Simulation summary

Q: What does AM05 give for the neutral Mg_{i} defect in KMg4Bi3 (P4/mmm) (32-atom supercell)?
A: The computed occupied-unoccupied gap is 0.000 eV.

Q: What does DFT-HSE06 give for the Ca_{Nb} defect in ferroelectric lithium niobate (sublattice concentration 1/8)?
A: The computed occupied-unoccupied gap is 2.482 eV, the total magnetization of the cell is 3 μB and the highest spin magnetic moment among all atomic sites is 0.709 μB.

Q: What does DFT-PBEsol give for the N_{S} defect in Pd3AgS4 (P4_2/m) (sublattice concentration 1/16)?
A: The computed occupied-unoccupied gap is 0.000 eV.

Q: What does DFT-PBEsol give for the neutral Cd_{i} defect in CsCdZn3As3 (Pmm2) (32-atom supercell)?
A: The computed occupied-unoccupied gap is 0.000 eV.

Task: estimate the HISS result for Te substituting for Cl in LuWO4Cl (P-1) (1 in 4).
Answer: computed occupied-unoccupied gap 2.157 eV, total magnetization of the cell 1 μB and highest spin magnetic moment among all atomic sites 0.629 μB

Task: estimate the TM result for La3Y6In9Bi2Te16 (P1) (dopants on mutually distant sites).
Answer: computed occupied-unoccupied gap 0.000 eV

Q: What does RS-DDH give for Se substituting for I (site 2 of 2) in K2ScTlI6 (R3) (1 in 24)?
A: The computed occupied-unoccupied gap is 2.395 eV, the total magnetization of the cell is 1 μB and the highest spin magnetic moment among all atomic sites is 0.508 μB.

Q: What does DFT-r2SCAN give for the neutral P_{Mg} defect in MgAgP (F-43m) (24-atom supercell)?
A: The computed occupied-unoccupied gap is 0.000 eV.

Q: What does MGGAC give for the Re_{Al} defect (site 3 of 3) in aluminum tetraoxycarbide (Al4CO4) (Cmc2_1) (sublattice concentration 1/16)?
A: The computed occupied-unoccupied gap is 1.073 eV.

Q: What does DFT-PBEsol give for the N_{O} defect (5-fold site) in La2FeAlO6 (C2/m) (N doping level: 4.17%) (remark: doubtful)?
A: The computed occupied-unoccupied gap is 0.301 eV.

Q: What does DD-RSH-CAM give for Sr2MgPoO6 (C2/m)?
A: The computed occupied-unoccupied gap is 4.114 eV.

Task: estimate the DD-RSH-CAM result for the S_{O} defect (2-fold site) in H8CdCuO4Cl4 (P-1) (sublattice concentration 1/8).
Answer: computed occupied-unoccupied gap 6.067 eV, total magnetization of the cell 2 μB and highest spin magnetic moment among all atomic sites 0.864 μB

Q: What does rev-vdW-DF2 give for Br substituting for Te (site 4 of 4) in In5Ga3Te4Se4 (Pm) (1 in 8)?
A: The computed occupied-unoccupied gap is 0.000 eV.

Q: What does rev-vdW-DF2 give for the Ir_{W} defect in 2H-tungsten disulfide (P6_3/mmc) (sublattice concentration 1/8)?
A: The computed occupied-unoccupied gap is 0.000 eV.

Task: estimate the DFT-HSE06 result for the Cu_{Fe} defect in lithium iron silicate (Li2FeSiO4) (Pmn2_1) (sublattice concentration 1/4).
Answer: computed occupied-unoccupied gap 0.588 eV, total magnetization of the cell 13 μB and highest spin magnetic moment among all atomic sites 4.040 μB

Q: What does r2SCAN0 give for the Au_{Pt} defect in Ti2Pt2InBi (Fdd2) (sublattice concentration 1/8)?
A: The computed occupied-unoccupied gap is 1.411 eV, the total magnetization of the cell is 1 μB and the highest spin magnetic moment among all atomic sites is 0.979 μB.

Task: estimate the LAK result for BaAg2GeSeTe3 (P1).
Answer: computed occupied-unoccupied gap 0.344 eV

Q: What does GW (G0W0 from r2SCAN) give for the In_{Hf} defect in La2Hf3O9 (I23) (sublattice concentration 1/6)?
A: The computed occupied-unoccupied gap is 2.043 eV.

Q: What does TM give for TiRhCuSn (F-43m)?
A: The computed occupied-unoccupied gap is 0.041 eV.

Task: estimate the DFT (LDA) result for Cu2CdSnS2Se2 (Fmm2).
Answer: computed occupied-unoccupied gap 0.000 eV

Task: estimate the AM05 result for cubic barium disilicide (remark: doubtful: the k-points may have missed a band edge, or a crossing of bands).
Answer: computed occupied-unoccupied gap 0.093 eV

Task: estimate the DFT-PBEsol result for Li2Sb (P-62c).
Answer: computed occupied-unoccupied gap 0.000 eV

Q: What does DFT-r2SCAN give for the Bi_{Sb} defect (site 3 of 3) in In6P2AsSb3 (Pm) (sublattice concentration 1/6)?
A: The computed occupied-unoccupied gap is 0.000 eV.

Q: What does DFT-PBEsol give for the Rh_{Zn} defect in chalcopyrite zinc germanium arsenide (sublattice concentration 1/8)?
A: The computed occupied-unoccupied gap is 0.000 eV.

Q: What does DFT-r2SCAN give for Pb5Sn2Se7 (Immm)?
A: The computed occupied-unoccupied gap is 0.186 eV.

Task: estimate the DFT-HSE06 result for CuSiO3 (Pmma) (remark: not the ground state).
Answer: computed occupied-unoccupied gap 3.805 eV and highest spin magnetic moment among all atomic sites 0.777 μB

Task: estimate the HSE12s result for a neutral O vacancy (next to 4 Ni and 2 Zn) in Ni4ZnO5 (C2/m) (30-atom cell) (remark: not the ground state).
Answer: computed occupied-unoccupied gap 1.933 eV, total magnetization of the cell 24 μB and highest spin magnetic moment among all atomic sites 1.806 μB

Q: What does DFT (LDA) give for the Ge_{As} defect (site 2 of 2) in In7P3As4 (R3) (sublattice concentration 1/8)?
A: The computed occupied-unoccupied gap is 0.000 eV.

Task: estimate the r2SCANh result for MgCu2P2O8 (P1).
Answer: computed occupied-unoccupied gap 2.732 eV and highest spin magnetic moment among all atomic sites 0.781 μB

Task: estimate the HISS result for the P_{O} defect (site 5 of 6) in K2Cu3Se4O12 (P-1) (sublattice concentration 1/24).
Answer: computed occupied-unoccupied gap 2.419 eV, total magnetization of the cell 7 μB and highest spin magnetic moment among all atomic sites 0.823 μB

Q: What does DFT-r2SCAN give for the Si_{Tl} defect in Cu2TlInS4 (I-4) (sublattice concentration 1/4)?
A: The computed occupied-unoccupied gap is 0.000 eV.

Q: What does rVV10 give for rhombohedral antimony telluride (R-3m)?
A: The computed occupied-unoccupied gap is 0.040 eV.